hydroxylated β-Ga2O3(010) surface with 5.8 terminal and 5.8 bridging OH groups per nm², surface Ga atom (bonded to 4 O, and to O of the adsorbate; 1.9 Å below the adsorbate-free surface's top heavy atom) beside the adsorbed product of the step OH* + EtOH → OEt* + H2O, adsorption density 0.73 nm⁻² by r2SCAN ΔSCF on r2SCAN+rVV10 geometries (remark: its lab check passed, but had no case like this; the product may have lower forms) → core-level Ga 2p3/2 binding-energy shift (relative to the substrate's own line) 0.08 eV, initial-state part of the Ga 2p3/2 shift (relative to the substrate's own line) -0.03 eV, final-state (screening) part of the Ga 2p3/2 shift (relative to the substrate's own line) 0.11 eV